Simulation summary

According to r2SCAN, LiZrIrSn in #131 has a ρ of 9.855 g/cm^3 and a mean nearest-neighbor separation of 2.835 Å.
According to PBEsol, ScCrFe<sub>2</sub>C in #123 (remark: doubtful) has a ρ of 6.512 g/cm^3 and a mean nearest-neighbor separation of 2.068 Å.
According to r2SCAN, TaNbCN in #8 has a ρ of 11.26 g/cm^3, a mean nearest-neighbor separation of 2.186 Å, a lattice parameter along the a axis of 10.91 Å, a cell parameter along the b axis of 6.290 Å, a unit-cell parameter c of 5.468 Å and a β (conventional cell) of 109.4 degrees.
According to PBEsol, Sc<sub>2</sub>Ni<sub>3</sub>MnGe<sub>4</sub> in #115 has a ρ of 6.904 g/cm^3, a mean nearest-neighbor separation of 2.434 Å, a lattice parameter along the a axis of 3.816 Å, a unit-cell parameter c of 10.10 Å and an average nearest-neighbor distance at the 16-coordinate Sc site of 3.045 Å.